Calculated properties

## three-step thermal ALD cycle Ru(cymene)(chd) → O3 → H2 depositing Ru on Ru(10-11), doses: 10 Pa for 2 s then 100 Pa for 10 s then 100 Pa for 10 s, with 5 s purges, chd: 1,3-cyclohexadiene, cymene: p-cymene
a mean-field microkinetic model on optB88-vdW//rev-vdW-DF2 (worse than guessing on published processes) results
remark: this model missed its lab check; the model has no sink for the precursor's carbon, so any that stays limits growth; saturation is unsure, as dense layers rebuild the surface; self-limited growth
net growth per cycle (GPC) of Ru at 100 °C: 0.42 atoms/nm²
net growth per cycle (GPC) of Ru at 200 °C: 0.60 atoms/nm²
net growth per cycle (GPC) of Ru at 300 °C: 1.1 atoms/nm²
net growth per cycle (GPC) of Ru at 400 °C: 0.81 atoms/nm²

## (001)-oriented polar orthorhombic Hf0.5Zr0.5O2 (space group Pca2_1) between short-circuited oxygen-terminated RuO2(100) electrodes, 8 cation planes thick, ordered alloy, rutile RuO2 strained to fit the film, abrupt single-domain model, polarization counted from cubic fluorite, with 1/2 O removed and 1/2 N added for each outermost cation at its top interface, polarized toward the top interface
r²SCAN+rVV10 results
remark: not checked against measurements; the film became distorted at an interface
average out-of-plane polar cation–anion displacement in the bulk: 0.29 angstrom

## silicon (100)-(2×1) with a single chlorine on each dimer atom, etch step Cl(g) → Cl (on its neighbour Si), with the surface's C-Si (the named bond) parted (the first reaction of Cl• near the C-Si dimer bond of (*Si)2(*SiCl)CCl; C in place of the reacting Si atom), 1.18 nm² cell
RPBE//r²SCAN+rVV10 results
remark: r2SCAN+rVV10 missed its lab check on barriers; another bond may react more easily; semilocal DFT tends to lower or remove radicals' barriers; the etchant has already bound at the start; the saddle may be that of another motion
E_a from an intermediate: 0.57 eV

## the aqueous cleavage of the Si-B bond of SiF3-BH3⁻ (a cluster model of boron-doped silicon) by HF, 3 further explicit waters, etchant at 1 mol/L, associative path
r²SCAN-D4/SMD//B3LYP-D4 results
remark: this method missed its lab check
ΔG_RC relative to isolated reactants (T = 25 °C): 28.0 kJ mol⁻¹
G(first intermediate, adduct) − G(separated reactants) at 25 °C: 72.5 kJ mol⁻¹
G_rel of the 2nd TS (H transfer, 25 °C, reference: reactants at infinite separation): 108.9 kJ mol⁻¹
ΔG(IM2) relative to isolated reactants (adduct, T = 25 °C): -15.1 kJ mol⁻¹
G(TS3, Si-B breaking) − ΣG(isolated reactants) at 25 °C: 13.9 kJ mol⁻¹
Gibbs free energy of the product complex relative to the separated reactants at 25 °C: -59.2 kJ mol⁻¹

## interstitial fluorine just below the molybdenum (111) surface, 1.9 F atoms/nm², most stable site up to 2.15 Å deep
rev-vdW-DF2 results
remark: this method missed its lab check on pure metals
fluorine incorporation energy for μ_F = E(HF) − ½ E(H2) (gas-phase references, negative if exothermic): 3.39 eV
energy relative to the F adatom: 4.93 eV

## an extra K atom in amorphous HfO2, charge +1, Fermi level at mid-gap, mean over cells' lowest sites
r²SCAN results
remark: not checked against measurements; a learned potential made the glass; the glass settled further in some cells
E_sol (ref. bulk K): -1.57 eV
dissolution energy with respect to a free K atom: -2.42 eV

## non-crystalline In–Ga–Zn oxide with [In]:[Ga]:[Zn] = 1:1:2, In atom (bonded to 5 O; to 6 O without the defect; 3.34 Å from the defect) at an O vacancy holding two H (charge 0; as two H on metals; the missing O was bonded to 1 In, 1 Ga and 2 Zn; nearest metals In at 2.1 Å, Zn at 2.1 Å, Zn at 2.1 Å, Ga at 2.5 Å and Zn at 3.4 Å)
HSE06 on r²SCAN geometries results
remark: such values missed their lab check, which had only other elements; a learned potential made the glass
QCC C_Q for In-115: -320 MHz

## clean W(110) surface, C atom (bonded to 2 O and C, and to W of the surface) of intact adsorbed CF3COOH, coverage 0.88 per nm²
RPBE ΔSCF on r²SCAN+rVV10 geometries results
remark: its lab check passed, but had no case like this
E_B(C 1s) (E_F = 0, calibrated to one experimental line): 286.80 eV

## 4H-SiC (P63mc, no. 186), N(i)–Cl(C) complex, in its lowest form at each charge
HSE06 results
remark: its two charges lie on unlike sites or axes; one charge would lose its carrier to a band; not checked against measurements
acceptor level (0/1-) above E_v: 3.43 eV
pressure coefficient of the energy separation from the VBM up to the (0/-1) level: 6 meV/GPa
d[E_C − ε(0/-1)]/dP: -3 meV/GPa

## amorphous oxide of In and Zn in the atomic ratio 1:2, O atom (bonded to 3 In; to 2 In and 1 Zn without the defect; 3.83 Å from the defect) at interstitial H (charge -1; as a hydroxyl; nearest metals Zn at 2.4 Å, Zn at 2.4 Å, In at 2.6 Å, In at 2.7 Å and Zn at 2.7 Å)
HSE06 on r²SCAN geometries results
remark: such values missed their lab check; a learned potential made the glass; it may ionize in a larger cell; metals trap two of the electrons, and in HSE06 such forms are almost never as stable as charge +1; includes a lasting rearrangement of the glass
C_Q(¹⁷O): -6.24 MHz

## aqueous process yielding Si(CH3)2(CH2Cl)(OP(O)(OH)2) + SiH3(OH) from Si(CH3)2(CH2Cl)(OSiH3) + H3PO4, undissociated molecules at 1 mol/L in pure water, no explicit solvent
LC-ωPBE-D3(BJ)/SMD//B3LYP-D4 results
remark: checked against only a few measurements
ΔG of reaction (25 °C): 2.3 kJ mol⁻¹

## hexagonal GaN, F(i)–Li(Ga) complex, charge -2, spin 1/2, about Cs symmetry, nucleus: Ga with 4 N at 1.95 to 1.97 Å, 2.66 Å from the atom with the most spin
HSE06 results
⁶⁹Ga quadrupole coupling constant: 6.73 MHz
η_Q: 0.52
local spin population from Voronoi analysis: 0.000 electrons
l = 0 projected spin population in the atom's PAW sphere: -0.002 electrons
local p-channel spin population (PAW-sphere projection): -0.004 electrons
atomic d spin population ρ_d (PAW sphere): 0.003 electrons

## zinc-blende GaP (F-43m, no. 216), Nb(Ga) defect, charge +2, atom: Ga with 4 P at 2.35 to 2.43 Å, 3.9 Å from the defect
PBEsol ΔSCF on r²SCAN geometries results
remark: such values missed their lab check, which had only other elements; one k-point can split like atoms by about 0.3 eV; less sure, as charge may have moved towards the hole
Ga 2p XPS chemical shift relative to the defect-free host: 0.56 eV

## non-crystalline In–Ga–Zn oxide with [In]:[Ga]:[Zn] = 1:4:1, O atom (bonded to 3 Ga; 2.62 Å from the defect) at interstitial H (charge +1; as a hydroxyl; nearest metals Ga at 2.4 Å, Ga at 2.4 Å, Ga at 2.7 Å, In at 3.1 Å and Ga at 3.1 Å)
HSE06 on r²SCAN geometries results
remark: such values missed their lab check; a learned potential made the glass
C_Q(¹⁷O): 4.71 MHz

## α-cristobalite SiO2(101) with 4.9 single silanols per nm², Sb atom (in C2H6O2Sb; bonded to 2 O, and to O of the surface) of the adsorbed product of the step O-Sb(OEt)2* + H2O → O-Sb(OH)(OEt)* + EtOH (earlier: Sb(OEt)3 binds at O-H and loses OEt as EtOH), coverage 0.61 per nm²
r²SCAN ΔSCF on r²SCAN+rVV10 geometries results
remark: not checked against measurements; the product may have lower forms; less sure, as electrons probably drifted into a level that the hole pulls down
core-level Sb 3d5/2 binding-energy shift (relative to Sb bonded to 3 O in gaseous Sb(OEt)3): 0.92 eV
final-state (screening) part of the Sb 3d5/2 shift (relative to Sb bonded to 3 O in gaseous Sb(OEt)3): -0.42 eV

## wurtzite ZnO (P63mc, no. 186), Bi(Zn) defect, net spin 0 μB at charge +3 and 1 μB at charge +2
HSE06 results
triple donor level (3+/2+) above E_v: 0.13 eV
triple donor level (3+/2+) below E_c: 2.41 eV